Formula	Space group	System	Theory	Remark	Result
amorphous organosilicate dielectric (SiCOH) averaging 0.33 methyl groups per silicon atom (simulated as Si₃₀C₁₀O₅₅H₃₀)	-	reaction Si-O + CH3OH → Si-OCH3 + H-O of one molecule with one Si-O bond, molecule-free starting geometry, one bond chosen for a low-lying saddle point: length 1.62 Å, target Si attached to 4 O, departing O attached to 2 Si at 122° relative to the bond	r2SCAN+rVV10	the glass is a bond-switching model	Bader charge of the attacked Si 3.26 e; Bader charge of the leaving O -1.63 e
bilayer of GaSe-type In2SSe (S-In-In-Se from the bottom) on InSe midway between AbbA BaaB and AbbA CbbC stacking	-	stacking written from the bottom layer up, anion sites capitalized, lattice mismatch fully accommodated by strain	rev-vdW-DF2	not checked against measurements	electrostatic potential step (vacuum above minus below) 174.2 mV
Pt(PF3)3 adsorbed on Pt(111)	-	-	r2SCAN+rVV10//rev-vdW-DF2	the same calculation in rev-vdW-DF2 missed its lab check; some starts fell apart, so it may be short-lived	formation energy (against Pt(s), HF(g), PH3(g) and H2(g)) -8.45 eV
HCOOH(a) → HCO(a) + OH(a) on chlorine-precovered iridium (111) at 7.8 Cl nm⁻²	-	surface cell area 1.03 nm²	r2SCAN+rVV10//rev-vdW-DF2	the same calculation in rev-vdW-DF2 missed its lab check on clean surfaces' barriers; the layer rearranges into a higher form than its reference, and a lower one may exist; the search may have missed a lower arrangement of the layer	activation barrier from the adsorbed reactant 0.99 eV; reverse activation barrier from the separately adsorbed products 0.37 eV; energy of the transition state relative to the gas-phase reactant 0.64 eV
amorphous In-Ga-Zn oxide (In:Ga:Zn = 1:3:2)	-	Ga atom (bonded to 4 O; 3.62 Å from the defect) at an O vacancy holding one H (charge +1; as H on metal; the missing O was bonded to 2 Ga and 2 Zn; nearest metals Zn at 1.7 Å, Ga at 1.9 Å, Ga at 2.3 Å, Zn at 2.4 Å and Ga at 3.4 Å)	LAK on r2SCAN geometries	such values missed their lab check; a learned potential made the glass	quadrupole coupling C_Q of ⁷¹Ga 7.7 MHz
bare (110) surface of GaAs	-	etch step (*As)2(*AsH)GaBr → the surface without it + GaBr(g) (GaBr leaving; once the site has reacted with 1 HBr), 1.35 nm² surface cell	r2SCAN+rVV10	not checked against measurements; it's only for a move to another site	reaction energy (to the adsorbed products, before desorption) 1.71 eV
cubic tantalum (Ta)	#229	iodine atoms randomly occupying tantalum lattice sites, c = 3.0/100 per lattice site	LDA on PBEsol geometries	-	density of states at the Fermi level 1.2 states/(eV atom)
elementary step H₂O* → OH* + H* on Mo(321) precovered with 2.4 cyclopentadienyl groups per nm²	-	surface cell area 1.67 nm²	harmonic transition-state theory on rev-vdW-DF2	this method missed its lab check on clean surfaces' barriers; the layer has a lower arrangement that the search missed; any barrier to entering the layer is left out	log10 of the reaction probability per collision from the gas (300 °C, if the layer doesn't block it) -0.1